Computed values

Crystal  Space group  System  Functional  Atomic volume [Å³ per atom]
trigonal Sn2TiS3Se3  P3m1  at 0.5 GPa  DFT-LDA  21.4
trigonal HfTi2Ir9  P-3m1  -  DFT-LDA  14.1